| Compound | Symmetry | Method | Mass enhancement by the Gutzwiller approximation | Root-mean-square local moment along one axis by the Gutzwiller approximation, on the most magnetic site [μB] |
|---|---|---|---|---|
| Sr4Mo4O11 | P4/mmm | r²SCAN+Gutzwiller | 1.09 | 1.686 |
| Bi3Ir3O11 | Pn-3 | r²SCAN+Gutzwiller | 1.07 | 1.34 |